According to HISS, an O atom in an interstitial position near the boundary between orthorhombic Hf0.5Zr0.5O2(100) and amorphous SiO2 (1.0 Å into the amorphous SiO2 from interface 2, bonded to 1 O at charge +2, bonded to 1 Hf + 1 Si at charge -2) (remark: one site in one model; a metastable level in HSE06; includes a wider rearrangement of the stack; the defect moves or rebonds away from this site; its depth differs with its charge; the same calculation in HSE06 missed its lab check) has a transition level above valence band of orthorhombic Hf0.5Zr0.5O2 (+2/+1) of 3.03 eV, a transition level above valence band of orthorhombic Hf0.5Zr0.5O2 (0/-1) of 3.13 eV and a transition level above valence band of orthorhombic Hf0.5Zr0.5O2 (-1/-2) of 2.04 eV.